| compound | space group | system | method | remark | formation energy E_f [eV] |
|---|---|---|---|---|---|
| ZrSn3S7Se | P3m1 | neutral Sn vacancy (site 2 of 3), vs. pure elements, 36 atoms/cell | r2SCAN+D3(BJ) | - | 6.43 |
| Zr2V3Al | R-3m | neutral V vacancy, 24-atom cell, from the pure elements | mBEEF | doubtful: it includes the strain energy of another functional's geometry | 1.76 |